Computed values

An Al_Zn center in monoclinic ZnCdTe2 [Cm] (2a (0.75, 0, 0.25), allowed μi giving the lowest defect ΔHf) was studied in r2SCAN+rVV10 with HSE06 band edges, where its formation energy with Fermi level at valence band top (charge +1) equals -0.89 eV, its formation energy with Fermi level at valence band top (charge 0) equals 0.93 eV and its formation energy with Fermi level at valence band top (charge -1) equals 3.22 eV.